Compound; System; Theory; Remark; Result
aqueous cleavage of the Si-Ge bond of SiH-Ge at a corner of a ten-atom cage cut from silicon and capped with H, as on a (111) face, with Si elsewhere (a cluster model of SiGe) by HF; associative pathway, 3 additional explicit waters, etchant concentration 1 mol/L; ωB97M-V/SMD//B3LYP-D4; "this method missed its lab check; the change with temperature is unreliable; rough, as its top isn't a saddle; ωB97M-V's barriers for Ge and SiGe are far above those from measured etch rates"; "Gibbs energy barrier at 80 °C (largest rise from the reactants or any minimum reached first) 121.9 kJ/mol; log10 of the Eyring rate per bond in s⁻¹ (80 °C, 1 mol/L of etchant) -5.2"
hydrolytic Zr–N bond cleavage with H₃O⁺ in acidic aqueous solution (oxidised zirconium nitride surface modelled as a ZrF₃-NHZr(OH)₃ cluster); reactants plus 3 explicit H2O, etchant conc. 1 M, hydrolysis route; ωB97M-V/SMD//B3LYP-D4; "this method missed its lab check; the change with temperature is unreliable; the metal has fewer neighbors than in many solids, so may react far more easily than its film; the metal may hold too few waters; ωB97M-V's barriers on metals are below measured ones; forms with a further bridge, which can be much lower, were left out"; "Gibbs energy barrier at 80 °C (largest rise from the reactants or any minimum reached first) 62.6 kJ/mol; log10 of the Eyring rate per bond in s⁻¹ (80 °C, 1 mol/L of etchant) 3.6; Gibbs energy barrier at 160 °C (largest rise from the reactants or any minimum reached first) 62.7 kJ/mol; log10 of the Eyring rate per bond in s⁻¹ (160 °C, 1 mol/L of etchant) 5.4"
the aqueous cleavage of the Ge-O bond of Ge(OH)-OGeOH (a cluster model of GeO) by HF; 3 further explicit waters, etchant at 1 mol/L, associative path; ωB97M-V/SMD//B3LYP-D4; "this method missed its lab check; the change with temperature is unreliable; rough, as its top isn't a saddle"; "Gibbs energy barrier at 80 °C (largest rise from the reactants or any minimum reached first) 37.2 kJ/mol; log10 of the Eyring rate per bond in s⁻¹ (80 °C, 1 mol/L of etchant) 7.4"
oxidative attack by H₂O₂ on the Si–H bond of SiH(OH)₂-H in water; +3 explicit H2O, 1 M etchant, 1-step oxidation; ωB97M-V/SMD//B3LYP-D4; "this method missed its lab check; the change with temperature is unreliable"; "Gibbs energy barrier at 80 °C (largest rise from the reactants or any minimum reached first) 124.7 kJ/mol; log10 of the Eyring rate per bond in s⁻¹ (80 °C, 1 mol/L of etchant) -5.6"
aqueous Si(GeH₃)(OH)₂-GeH₃ + OH⁻ reaction (Si–Ge cleavage, SiGe cluster model); associative pathway, 6 additional explicit waters, etchant concentration 1 mol/L; ωB97M-V/SMD//B3LYP-D4; "this method missed its lab check; the change with temperature is unreliable; ωB97M-V's barriers for Ge and SiGe are far above those from measured etch rates"; "Gibbs energy barrier at 80 °C (largest rise from the reactants or any minimum reached first) 58.1 kJ/mol; log10 of the Eyring rate per bond in s⁻¹ (80 °C, 1 mol/L of etchant) 4.3"
acid hydrolysis of the W–O bond in the WO₃ cluster model WO₂(OH)-OWO₂OH by aqueous H₃O⁺; reactants plus 2 explicit H2O, etchant conc. 1 M, hydrolysis route; ωB97M-V/SMD//B3LYP-D4; "this method missed its lab check; the change with temperature is unreliable; rough, as its top isn't a saddle; the metal has fewer neighbors than in many solids, so may react far more easily than its film; the metal may hold too few waters; ωB97M-V's barriers on metals are below measured ones; forms with a further bridge, which can be much lower, were left out"; "Gibbs energy barrier at 80 °C (largest rise from the reactants or any minimum reached first) 26.4 kJ/mol; log10 of the Eyring rate per bond in s⁻¹ (80 °C, 1 mol/L of etchant) 9.0; Gibbs energy barrier at 160 °C (largest rise from the reactants or any minimum reached first) 40.4 kJ/mol; log10 of the Eyring rate per bond in s⁻¹ (160 °C, 1 mol/L of etchant) 8.1"
cleavage of the Ge–O bond by HF in water for the Ge(SiH₃)₃-OH cluster model of SiGe; 3 additional explicit water molecules, 1 M etchant, direct pathway without adduct formation; ωB97M-V/SMD//B3LYP-D4; "this method missed its lab check; the change with temperature is unreliable"; "Gibbs energy barrier at 80 °C (largest rise from the reactants or any minimum reached first) 80.9 kJ/mol; log10 of the Eyring rate per bond in s⁻¹ (80 °C, 1 mol/L of etchant) 0.9"
cleavage of the Si–Si bond in the Si cluster model SiH(SiH₃)₂-SiH₃ by HF in water; 1 M etchant, no further explicit water, direct path not via an adduct; ωB97M-V/SMD//B3LYP-D4; "this method missed its lab check; the change with temperature is unreliable"; "Gibbs energy barrier at 80 °C (largest rise from the reactants or any minimum reached first) 193.5 kJ/mol; log10 of the Eyring rate per bond in s⁻¹ (80 °C, 1 mol/L of etchant) -15.8"
oxidation of the Si–Ge bond in SiGe (modeled by the cluster SiH(GeH₃)(OH)-GeH₃) by H₂O₂ combined with HCl in aqueous solution; +3 explicit H2O, [preassociated etchant] = 1 M, stepwise oxidation; ωB97M-V/SMD//B3LYP-D4; "this method missed its lab check; the change with temperature is unreliable; ωB97M-V's barriers for Ge and SiGe are far above those from measured etch rates"; "Gibbs energy barrier at 80 °C (largest rise from the reactants or any minimum reached first) 103.9 kJ/mol; log10 of the Eyring rate per bond in s⁻¹ (80 °C, 1 mol/L of preassociated etchant) -2.5"
aqueous-phase oxidation of the Ge-H bond in the GeH₂(GeH₃)-H cluster model of Ge by the ClO⁻ anion; +3 explicit H2O, 1 M etchant, 1-step oxidation; ωB97M-V/SMD//B3LYP-D4; "this method missed its lab check; the change with temperature is unreliable; B3LYP-D4 and ωB97M-V disagree, so the saddle may be misplaced; only the oxidant's O transfer was searched, and its Cl transfer may be much faster; ωB97M-V's barriers for Ge and SiGe are far above those from measured etch rates"; "Gibbs energy barrier at 80 °C (largest rise from the reactants or any minimum reached first) 144.0 kJ/mol; log10 of the Eyring rate per bond in s⁻¹ (80 °C, 1 mol/L of etchant) -8.4"
oxidative attack of H₂O₂ together with HCl on the Si–Si bond of the silicon model cluster SiH₂F-SiH₃ in water; 3 additional explicit water molecules, 1 M preassociated etchant, single-step oxidation; ωB97M-V/SMD//B3LYP-D4; "this method missed its lab check; the change with temperature is unreliable"; "Gibbs energy barrier at 80 °C (largest rise from the reactants or any minimum reached first) 103.2 kJ/mol; log10 of the Eyring rate per bond in s⁻¹ (80 °C, 1 mol/L of preassociated etchant) -2.4"
the aqueous cleavage of the Si-Si bond of Si(SiH3)(OH)2-SiH3 (a cluster model of silicon) by HF2⁻; 6 further explicit waters, etchant at 1 mol/L, associative path; ωB97M-V/SMD//B3LYP-D4; "this method missed its lab check; the change with temperature is unreliable"; "Gibbs energy barrier at 80 °C (largest rise from the reactants or any minimum reached first) 68.1 kJ/mol; log10 of the Eyring rate per bond in s⁻¹ (80 °C, 1 mol/L of etchant) 2.8"